Formula	Symmetry	Theory	Lowest optical phonon at the zone centre (negative if imaginary) [cm⁻¹]	Mean lattice thermal conductivity at 300 K [W/(m K)]	Lattice thermal conductivity across the c axis at 300 K [W/(m K)]	Lattice thermal conductivity along the c axis at 300 K [W/(m K)]	Mean lattice thermal conductivity at 300 K with a single isotope of each element [W/(m K)]
HfZrGe2O8	I-4m2	PET-MAD-S 1.6 (machine-learned potential)	109.7	12.41	11.63	13.97	12.54